Simulation summary

InGaZnO4 (amorphous, low density, 4.75 g/cm³), In atom (with a share of the trapped electrons; neighbours O at 2.20, 2.21 and 2.22 Å; nearest metal In at 2.81 Å; 2.24 Å from the defect) at an O vacancy (charge 0; the missing O was bonded to 3 In and 1 Ga; nearest metals In at 2.0 Å, Ga at 2.0 Å, In at 2.2 Å, In at 2.5 Å and Zn at 3.5 Å)
functional: LAK on r²SCAN geometries
remark: such values missed their lab check, which had only other elements; a learned potential made the glass
¹¹⁵In NMR quadrupolar coupling parameter C_Q: -147 MHz
quadrupole asymmetry parameter η: 0.41